Simulation summary

Formula, Symmetry, Case, Functional, Remark, Principal ¹¹⁵In hyperfine value (smallest in size) [MHz], Principal ¹¹⁵In hyperfine value (middle in size) [MHz], Principal ¹¹⁵In hyperfine value (largest in size) [MHz]
bixbyite In2O3, Ia-3, "Fe on In's site, charge +1, spin 2, on the In site with 6 O at a mean 2.19 Å, about C2 symmetry, nucleus: In with 6 O at 2.17 to 2.21 Å, 3.36 Å from the atom with the most spin, mean of 2 alike", HSE06, the isotropic part lacks core polarization, 2.39, 3.14, 4.50
monoclinic IGZO, #10, "Ga-Zn pair (GaZn–ZnGa), Ga and Zn ordered in rows, charge +1, spin 1/2, about C1 symmetry, nucleus: In with 6 O at 2.15 to 2.21 Å, 4.68 Å from the atom with the most spin", HSE06, the isotropic part lacks core polarization, -12.3, -13.5, -13.5
indium phosphide, -, "indium–phosphorus divacancy (VIn–VP), charge +1, spin 1/2, about Cs symmetry, nucleus: In with 4 P at 2.54 to 2.57 Å, 2.56 Å from the atom with the most spin", HSE06, the isotropic part lacks core polarization, -100, -101, -106